Computed values

At the r2SCAN level, the (-111) surface of CeHf3O8 in P1 (remark: may be polar) shows a surface energy σ of 1.3 J/m2.
According to r2SCAN, the (110) surface plane of tetragonal Ti2Ru4SnGe in I41/amd, no. 141 has a surface energy σ of 2.3 J/m2.
At the r²SCAN+rVV10 level, the (10-1) surface plane of monoclinic Mg3N6Te2 in C2/m, no. 12 shows a surface energy σ of 1.3 J/m2.
At the r²SCAN+rVV10 level, the (110) surface of Ba2O in P4/nmm shows a surface energy σ of 0.4 J/m2.
According to r2SCAN, the (100) surface plane of orthorhombic LaAl3C3 in Pnma, no. 62 has a surface energy σ of 1.5 J/m2.
At the r2SCAN level, the (02-21) surface of MnCoAs2 in P-3m1 shows a surface energy σ of 1.1 J/m2.
At the r2SCAN level, the (10-11) surface of Ni31Si12 in P321 (no spin) shows a surface energy σ of 2.3 J/m2.
According to r2SCAN, the (102) surface of ThTiN2 in Pnma has a surface energy σ of 1.9 J/m2.
At the r2SCAN level, the (010) surface of Ti6O11 in C2/m shows a surface energy σ of 0.9 J/m2.
At the r²SCAN+rVV10 level, the (0001) surface plane of rhombohedral PtOsP8F24 in R3m, no. 160 shows a surface energy σ of 0.1 J/m2.
At the r2SCAN level, the (11-20) surface of BaCa7Mn15BeP16 in P3m1 shows a surface energy σ of 1.2 J/m2.
At the r2SCAN level, the (0001) surface plane of rhombohedral CaCoSc2SbI4 in R3m, no. 160 (spin-restricted) shows a surface energy σ of 0.0 J/m2.
At the r2SCAN level, the (10-11) surface plane of hexagonal Hf5Sb3 in P63/mcm, no. 193 shows a surface energy σ of 1.2 J/m2.
At the r2SCAN level, the (11-23) surface plane of rhombohedral PbMg8Si7F48 in R-3, no. 148 (remark: may be polar) shows a surface energy σ of 0.9 J/m2.
At the r²SCAN+rVV10 level, the (211) surface plane of cubic BaSr3Ti4O12 in Im-3m, no. 229 shows a surface energy σ of 1.4 J/m2.
At the r²SCAN+rVV10 level, the (110) surface plane of β-In2S3 shows a surface energy σ of 0.5 J/m2.
At the r²SCAN+rVV10 level, the (101) surface of LiGdHg16Be2Se20 in P1 shows a surface energy σ of 0.4 J/m2.
At the r2SCAN level, the (401) surface plane of monoclinic Be15PtSe16 in C2/m, no. 12 (remark: perhaps lowered by a distortion) shows a surface energy σ of 0.1 J/m2.
According to r2SCAN, the (110) surface plane of tetragonal LiBe2BO4 in I-4, no. 82 has a surface energy σ of 1.4 J/m2.
At the r2SCAN level, the (100) surface plane of monoclinic Ti2Ta2O9 in C2/c, no. 15 shows a surface energy σ of 1.1 J/m2.
According to r2SCAN, the (11-1) surface of TlZnB5O10 in P21/c has a surface energy σ of 0.7 J/m2.
According to r2SCAN, the (001) surface plane of tetragonal NbPt in P4/nmm, no. 129 has a surface energy σ of 1.5 J/m2.
At the r2SCAN level, the (21-31) surface plane of hexagonal MgCo3B2 in P6/mmm, no. 191 (spin-restricted) shows a surface energy σ of 2.6 J/m2.
According to r2SCAN, the (118) surface of CaNd2Os3Si9 in I4mm has a surface energy σ of 1.5 J/m2.
According to r2SCAN, the (001) surface plane of tetragonal Sc7GeN7 in P4/mmm, no. 123 has a surface energy σ of 0.0 J/m2.
According to r2SCAN, the (0001) surface plane of hexagonal KTa3MoSi8N16 in P-6m2, no. 187 (remark: may be polar) has a surface energy σ of 0.4 J/m2.
According to r2SCAN, the (210) surface of Ni2Si in Pnma (no spin) has a surface energy σ of 1.9 J/m2.
According to r²SCAN+rVV10, the (110) surface of Cd2GeSiAs4 in I-4 has a surface energy σ of 0.7 J/m2.
At the r2SCAN level, the (111) surface plane of cubic ScCu24Al7 in Pm-3m, no. 221 shows a surface energy σ of 1.4 J/m2.
At the r2SCAN level, the (107) surface plane of tetragonal Ti3Mo2Tc2 in I4/mmm, no. 139 shows a surface energy σ of 2.6 J/m2.
At the r²SCAN+rVV10 level, the (10-11) surface plane of rhombohedral KNbSe2 in R3m, no. 160 (remark: may be polar) shows a surface energy σ of 0.8 J/m2.
At the r2SCAN level, the (101) surface of HfTiPd2 in I4/mmm shows a surface energy σ of 1.8 J/m2.